First-principles data

Calculations on Cs₂CaBrClI₂ (space group Immm, #71) with HSE06+BSE yield a n at 589 nm including e–h interaction of 1.938. Calculations on Ag (space group Fm-3m) (+1.5% biaxial strain in the (110) plane, other dimensions held) with DFT (r2SCAN) yield an intrinsic resistivity at 300 K of 2.1 uOhm cm. Experimentally, unstrained Ag (fcc, Fm-3m) has a resistivity of 1.63 μΩ cm. Calculations on ordered K₀.₅Rb₀.₅AlSe₂ (space group Pm, #6) (at the lattice parameters of KRbAl₂S₄) with DFT (r2SCAN) (remark: without LO-TO splitting) yield a maximum zone-center phonon frequency (no LO-TO splitting) of 482 1/cm. Calculations on ordered Cs₀.₂₅Rb₀.₅K₀.₂₅F (space group Imm2, #44) with hybrid DFT (HSE06) yield a lowest optical-branch frequency at the BZ center (negative for an imaginary mode) of -48.26 1/cm. With mBEEF, we obtain for Mg₆AuZn (space group I4/mmm, #139) a theoretical energy band gap of 0.00 eV. Calculations on In₄BAs₂PSb₂ (space group Cm, #8) (-1.6% (001) biaxial strain) with r2SCAN+D3(BJ)-ATM (remark: doubtful: the gap is so narrow that the bands may be crossed or inverted) yield a theoretical smallest valence-to-conduction band gap at the same k-point of 0.117 eV. Calculations on Na₂HgSiSe₄ (space group I4̄2m, #121) with DFT-PBEsol yield a bulk modulus B0 of 29 GPa. With TPSS, we obtain for TiAgAl (space group P6₃/mmc, #194) a density of electronic states g(E) within roughly 0.2 eV on either side of the Fermi level of 0.944 states/eV per atom. Calculations on TaZnBi (space group I4/mmm) with hybrid DFT (HSE06) yield a mean atomic volume of 20.8 Å3/atom. With DFT-PBEsol, we obtain for NiAs-type TiSe (+2% (112̄0) biaxial strain) a theoretical energy band gap of 0.00 eV. With MS0, we obtain for Ba₄Hg₂BiAsSb₂ (space group Pm, #6) (remark: doubtful: the gap is so narrow that the bands may be crossed or inverted) a theoretical smallest valence-to-conduction band gap at the same k-point of 0.073 eV. With MACE-MPA-0 (machine-learned potential), we obtain for Zr₂PdAu₃ (space group P4mm, #99) an E_f of -0.67 eV per atom. With TM, we obtain for chalcopyrite AgInS₂ an E_f of -0.40 eV per atom. With r2SCAN+D3(BJ), we obtain for HRhS2 (space group Pmn21) (-1% biaxial strain in the (010) plane) an energy relative to the unstrained structure of 1.848 meV atom⁻¹ and a mean in-plane stress σ∥ (positive = tensile) of -1.913 GPa. Calculations on CsRbKSb (space group F4̄3m, #216) with TASK (remark: doubtful) yield a harmonic mean of the directional hole effective masses of 1.175 m0. Calculations on W₄V₂CN (space group P3̄m1, #164) with MS0 yield a density of electronic states g(E) within roughly 0.2 eV on either side of the Fermi level of 0.767 states/eV per atom. Calculations on ordered In₀.₅Al₀.₂₅Ga₀.₂₅Te (space group P1, #1) with DFT (r2SCAN) yield a bulk modulus B0 of 19 GPa. With DFT-PBEsol, we obtain for ordered K₀.₄Li₀.₆I (space group C2/m, #12) an E_f of -1.47 eV per atom. Calculations on BaSr₂SiO₅ (space group Fmmm, #69) with DFT (LDA) (remark: doubtful) yield an effective mass of electrons of 0.41 m0. With hybrid DFT (HSE06), we obtain for AgCu₂AsSe₄ (space group I4̄2m, #121) (remark: doubtful) a theoretical energy band gap of 0.38 eV. Calculations on ordered In₀.₄Ga₀.₆Sb₀.₄As₀.₆ (space group Imm2, #44) with DFT-PBEsol (remark: without LO-TO splitting) yield a maximum zone-center phonon frequency (no LO-TO splitting) of 243 1/cm. With r2SCAN+D3(BJ)-ATM, we obtain for In₂Mg (space group I4/mcm, #140) a mean atomic volume of 24.5 Å3/atom. Calculations on RhAl₃ (space group P6₃/mmc, #194) (at the lattice parameters of CoAl₃) with hybrid DFT (HSE06) yield a theoretical energy band gap of 0.00 eV. Calculations on WRu₃N₄ (space group Cmm2, #35) with DFT-PBEsol yield a mean atomic volume of 11.3 Å3/atom.